formula & space group & system & method & remark & result & experimental value \\
\hline
BaSc2Zn2 & Cmmm & - & r2SCAN & without LO-TO splitting & maximum zone-center phonon frequency (no LO-TO splitting) 224 cm⁻¹ & - \\
GaPdV2 & P4/mmm & - & r²SCAN+SOC & - & electronic density of states near the Fermi level (within about 0.2 eV) 0.886 states/eV per atom; mean Fermi speed 3.419 10⁵ m/s & - \\
Al4SeS5 & Cm & - & r²SCAN+D4 & doubtful & reciprocal of the direction-averaged inverse hole effective mass 0.570 m_e & - \\
AgCuCdSiTe4 & I-4 & +1% biaxial strain in the (110) plane & CAM-B3LYP+SOC & - & atomic volume 30.7 Å³ per atom & - \\
B2 CoFe & Pm-3m & -2% biaxial strain in the (111) plane & PBEsol & - & electronic density of states near the Fermi level (within about 0.2 eV) 0.805 states/eV per atom; mean Fermi speed 3.615 10⁵ m/s; spin polarization near EF -61.32 %; largest atomic spin magnetic moment 2.743 μB; strain energy Es 14.05 meV/atom; direction-averaged in-plane stress σip (positive for tension) -10.33 GPa & unstrained CoFe (Pm-3m): ordered moment = 2.9 μB (for Fe) \\
SnGeSi6 & Pm & - & GFN1-xTB (tight binding) & - & highest phonon frequency at q = 0 for the cell used in the calculation 467.2 cm⁻¹; mixing energy relative to SnSi3 and GeSi3 in the P2/m structure -33.61 meV/atom & - \\
InPdNi2 & P4/mmm & on the lattice of Ni2AuIn & HSE12s & - & magnetic moment per atom 0.46 Bohr magnetons per atom & - \\
Co2FeAl & Fm-3m & +1.5% uniaxial strain along [111], other dimensions held & SevenNet-0 (machine-learned potential) & - & frequency of the lowest Γ-point optical mode (negative values denote imaginary frequencies) 174.6 cm⁻¹ & - \\
InScSe2O6F2 & Pm & - & PBEsol & - & low-frequency dielectric constant 9.7 & - \\
Ni5SiAs & P4/mmm & on the lattice of Ni5GaAs & BEEF-vdW & - & electronic density of states near the Fermi level (within about 0.2 eV) 0.640 states/eV per atom & - \\
MoWTa2P4 & Amm2 & - & rev-vdW-DF2 & - & electronic density of states near the Fermi level (within about 0.2 eV) 0.376 states/eV per atom & - \\
AuCsF6 & R-3m & -1% biaxial strain in the (0001) plane & HSE06 & - & atomic volume 19.5 Å³ per atom & - \\